- Si(100)-(2×1), with one F on each dimer atom, etch step (*Si)2GeF2 + HF(g) → (*Si)GeF3 + *SiH (HF breaking the Ge-Si back bond; once the site has reacted with 1 F2; Ge in place of the reacting Si atom), 1.18 nm² cell: HSE06-D3(BJ)//r2SCAN+rVV10 (remark: not checked against measurements) adsorption energy of the unreacted molecule (negative = exothermic) -0.27 eV, energy of reaction, separated reactants to product -0.06 eV
- α-cristobalite SiO2 cut along the (101) plane and hydroxylated to 4.9 Q³ Si–OH groups per nm², etch step (*O)GeF3 + HCl(g) → *OH + GeClF3(g) (HCl breaking the last Ge-O back bond; once the site has reacted with 2 HF; Ge in place of the reacting Si atom; the site also has a dative bond to *OH), 1.63 nm² surface cell: rev-vdW-DF2//r2SCAN+rVV10 (remark: not checked against measurements) adsorption energy of the pre-reaction complex (negative if exothermic) -0.36 eV, E_rxn (non-interacting products minus non-interacting reactants) -0.14 eV, ΔE_rxn (separated reactants → separated products, best site found) -0.30 eV, ΔE (separated reactants → adsorbed products) -0.59 eV